DFT results

PET-OMat-S (machine-learned potential) run on ZnSb2 (No. 96), zinc-site aluminum (Al_Zn), 1 of 8 replaced finished: ΔE_sub = 0.34 eV
r2SCAN run on SrScP(100) (No. 129), 22.9 Å thin film finished: specific surface energy = 0.85 J/m²
PBEsol run on La4Ti2N4Te3S (Amm2) finished: atomic volume = 19.9 Å³ per atom
LDA run on CdO (Pm-3n), neutral Cd vacancy, 24-atom cell finished: M_tot per cell = 1.999 Bohr magnetons, highest spin magnetic moment among all atomic sites = 0.180 Bohr magnetons
HSE06+D3 run on YFBr2 (No. 194), ultrathin sheet, 2 monolayers finished: electron affinity χ = 3.14 eV
HSE06+D3 run on Zr3TiSe8 (R-3m), sheet, 1 layer finished: cleavage energy E_cl = 0.23 J/m²
r2SCAN+D3(BJ) run on Sc4PdCu2Ga (No. 166), neutral copper antisite on the palladium site (Cu_Pd), supercell of 32 atoms finished: density of electronic states g(E) within roughly 0.4 eV on either side of the Fermi level = 0.659 states/eV per atom
PBEsol run on Sc2BiO2(101) (No. 139), 3.5 Å thin film finished: density of electronic states g(E) within roughly 0.2 eV on either side of the Fermi level = 0.301 states/eV per atom
PET-OMat-S (machine-learned potential) run on SrGeN2 (No. 122) finished: E_f = -0.60 eV per atom
PBEsol run on Pt3Ni2CuAl6 (No. 10), nickel-site gold (Au_Ni), 1 of 4 replaced finished: lattice parameter a = 5.940 Å, length of lattice vector b = 3.109 Å, cell length c = 9.347 Å, average of the 14 shortest interatomic distances from the doping site = 2.838 Å, relative change in volume per atom = 2.407 %
PET-OMat-S (machine-learned potential) run on SmAgPb (No. 186) finished: atomic volume = 26.2 Å³ per atom
PET-OMat-S (machine-learned potential) run on PbCd4S3Se2 (No. 12), cadmium-site zinc (Zn_Cd) (next to 3 S and 3 Se), 1 of 12 replaced finished: ΔE_sub = 0.11 eV
LAK run on pyrite-type GeN2, germanium-site bismuth (Bi_Ge), 1 of 8 replaced (remark: doubtful: it includes the strain energy of another functional's geometry) finished: ΔE_sub = 5.00 eV
HSE06 run on SnGe13 (No. 8), neutral germanium vacancy (V_Ge) (site 8 of 13), supercell of 42 atoms, under germanium-rich conditions (remark: doubtful: it includes the strain energy of another functional's geometry) finished: formation energy E_f = 2.97 eV
DD-r2SCANH run on ScRhZn4 (F-43m), neutral Rh vacancy, 24-atom cell (remark: doubtful) finished: M_tot per cell = 0.250 Bohr magnetons, highest spin magnetic moment among all atomic sites = 0.051 Bohr magnetons
OFR2 run on ordered Rb0.5K0.5Cl(110) (No. 225), 5.4 Å thin film finished: electron affinity χ = 1.02 eV
r2SCAN run on bismuth orthoniobate (No. 88), neutral niobium antisite on the bismuth site (Nb_Bi), supercell of 24 atoms finished: M_tot per cell = 2 Bohr magnetons, highest spin magnetic moment among all atomic sites = 1.236 Bohr magnetons
r2SCAN+SOC run on TiW3 (No. 225), neutral titanium vacancy (V_Ti), supercell of 32 atoms, under tungsten-rich conditions finished: formation energy E_f = 3.59 eV
r2SCAN run on HfNiGa (No. 189), gallium-site zinc (Zn_Ga), 1 of 9 replaced finished: ΔE_sub = 0.61 eV
optB86b-vdW run on U2RhC2(001) (No. 139), 6.2 Å thin film finished: net spin moment = 0.45 μB/atom
r2SCAN run on MoSn4S10 (C2/m), sheet, 2 layers finished: net spin moment = 0.13 μB/atom
r2SCAN run on C14 Laves phase YbCd2(10-10), 5.1 Å thin film (remark: doubtful) finished: density of electronic states g(E) within roughly 0.2 eV on either side of the Fermi level = 1.517 states/eV per atom
r2SCAN run on Zn3GaO4 (No. 121), neutral hydrogen interstitial defect (H_i), 32-atom supercell, elemental reference states finished: formation energy E_f = 0.18 eV
r2SCAN run on IrSn2 (Fm-3m), Ti substituting for Sn, 1 in 16 (remark: doubtful) finished: ΔE_sub = -1.43 eV
r2SCAN run on Nb4Ru5Zn(110) (No. 123), 6.7 Å thin film finished: work function φ = 4.58 eV
PBEsol run on Cd4SnGeO8 (No. 216), neutral tin vacancy (V_Sn), supercell of 56 atoms finished: M_tot per cell = 4 Bohr magnetons, highest spin magnetic moment among all atomic sites = 0.538 Bohr magnetons
SCAN run on chalcopyrite cadmium silicon diphosphide, phosphorus-site tellurium (Te_P), 1 of 16 replaced (remark: doubtful: it includes the strain energy of another functional's geometry) finished: ΔE_sub = 1.71 eV
r2SCAN0 run on galena (lead monosulfide) (No. 225), lead-site niobium (Nb_Pb), 1 of 16 replaced finished: M_tot per cell = 3 Bohr magnetons, highest spin magnetic moment among all atomic sites = 2.122 Bohr magnetons
HISS+SOC run on In2Al3P3As2 (Cm), (010) surface, 6.1 Å film finished: calculated minimum direct energy gap = 1.583 eV
r2SCAN+SOC run on Ca2Mg3Y (P4/mmm), Zn substituting for Mg (14-fold site), 1 in 12 finished: ΔE_sub = -0.31 eV
PBEsol run on NaAgN2O4(100) (No. 43), 7.7 Å thin film finished: electron affinity χ = 3.54 eV
r2SCAN run on HfFe4Pt (No. 216), neutral hafnium vacancy (V_Hf), supercell of 24 atoms finished: average nearest-neighbor outward relaxation at the defect site = -0.031 Å, maximum atomic displacement in the host lattice = 0.035 Å